DFT results

Within transition-state theory on rev-vdW-DF2//r2SCAN+rVV10, tetrakis(ethylmethylamido)hafnium adsorbed on a full inhibitor layer of 3-hexyne (bound by hexyne → C6H9* + ½ H2; 3.4 per nm²), less one molecule per cell, on bare W(110) surface (supercell area of 1.48 nm²) (remark: not checked against measurements; with estimated vibrations) is found to have a base-10 logarithm of the rate constant for desorption of the intact molecule in s⁻¹ at 150 °C of 11.7.

Tetrakis(ethylmethylamido)hafnium adsorbed on a full inhibitor layer of (dimethylamino)trimethylsilane (bound by SiMe3(NMe2) + H* → SiC3H9* + C2H7N; 2.8 per nm²) on OH-terminated amorphous SiO2 (4.1 OH nm⁻²) (supercell area of 1.45 nm²) was studied in transition-state theory on ωB97M-V//r2SCAN+rVV10 (remark: not checked against measurements; one patch of a glass that a learned potential made; the slab has a lower form; with estimated vibrations), where its base-10 logarithm of the rate constant for desorption of the intact molecule in s⁻¹ at 150 °C equals 11.1 and its base-10 logarithm of the rate constant for desorption of the intact molecule in s⁻¹ at 250 °C equals 12.9.

Tetrakis(dimethylamido)hafnium adsorbed on a full inhibitor layer of ethanol (bound by EtOH + OH* → C2H5O* + H2O; 5.6 per nm²) on Cu2O(100) model of the Cu native oxide, with 5.6 bridging OH sites per nm² (supercell area of 1.43 nm²) was studied in transition-state theory on HSE06-D3(BJ)//r2SCAN+rVV10 (remark: not checked against measurements; with estimated vibrations), where its base-10 logarithm of the rate constant for desorption of the intact molecule in s⁻¹ at 150 °C equals 12.7.

Within transition-state theory on HSE06-D3(BJ)//r2SCAN+rVV10, H2 adsorbed on amorphous WO3 surface bearing 4.1 OH groups per square nanometer, a model of the native oxide on W metal (supercell area of 1.46 nm²) (remark: not checked against measurements; one patch of a glass that a learned potential made) is found to have a base-10 logarithm of the rate constant for desorption of the intact molecule in s⁻¹ at 150 °C of 12.9, a base-10 logarithm of the rate constant for desorption of the intact molecule in s⁻¹ at 250 °C of 13.0, a base-10 logarithm of the rate constant for desorption of the intact molecule in s⁻¹ at 350 °C of 13.0 and a base-10 logarithm of the rate constant for desorption of the intact molecule in s⁻¹ at 450 °C of 13.0.

Within transition-state theory on r2SCAN+rVV10, MoF6 adsorbed on a full inhibitor layer of acetic acid (bound by AcOH + OH* → C2H3O2* + H2O; 5.4 per nm²) on amorphous Al2O3 with 7.2 OH per nm² (1.11 nm² cell) (remark: not checked against measurements; one patch of a glass that a learned potential made; the reference layer relaxed to a lower form; the slab has a lower form; with estimated vibrations) is found to have a base-10 logarithm of the rate constant for desorption of the intact molecule in s⁻¹ at 250 °C of 12.5.

Within transition-state theory on optB88-vdW//r2SCAN+rVV10, tricarbonyl(trimethylenemethane)ruthenium adsorbed on a full inhibitor layer of butylamine (bound by BuNH2 → C4H10N* + ½ H2; 6.1 per nm²), less one molecule per cell, on bare Cu(111) surface (supercell area of 1.48 nm²) (remark: not checked against measurements; with estimated vibrations) is found to have a base-10 logarithm of the rate constant for desorption of the intact molecule in s⁻¹ at 150 °C of 10.5, a base-10 logarithm of the rate constant for desorption of the intact molecule in s⁻¹ at 250 °C of 11.9 and a base-10 logarithm of the rate constant for desorption of the intact molecule in s⁻¹ at 350 °C of 12.8.

H2 adsorbed on a full inhibitor layer of butylphosphonic acid (bound by BuPO3H2 + OH* → PC4H10O3* + H2O; 3.3 per nm²) on OH-terminated amorphous HfO2 (6.7 OH nm⁻²) (supercell area of 1.19 nm²) was studied in transition-state theory on optB88-vdW//r2SCAN+rVV10 (remark: r2SCAN+rVV10 missed its lab check on layers' densities and losses; one patch of a glass that a learned potential made), where its base-10 logarithm of the rate constant for desorption of the intact molecule in s⁻¹ at 150 °C equals 11.8, its base-10 logarithm of the rate constant for desorption of the intact molecule in s⁻¹ at 250 °C equals 11.6, its base-10 logarithm of the rate constant for desorption of the intact molecule in s⁻¹ at 350 °C equals 11.5 and its base-10 logarithm of the rate constant for desorption of the intact molecule in s⁻¹ at 450 °C equals 11.5.

MoO2Cl2 adsorbed on a full inhibitor layer of aniline (bound by aniline + OH* → C6H6N* + H2O; 3.9 per nm²) on amorphous Ta2O5 with 4.7 OH per nm² (1.27 nm² cell) was studied in transition-state theory on optB88-vdW//r2SCAN+rVV10 (remark: not checked against measurements; one patch of a glass that a learned potential made; the slab has a lower form; with estimated vibrations), where its base-10 logarithm of the rate constant for desorption of the intact molecule in s⁻¹ at 250 °C equals 12.0 and its base-10 logarithm of the rate constant for desorption of the intact molecule in s⁻¹ at 400 °C equals 13.0.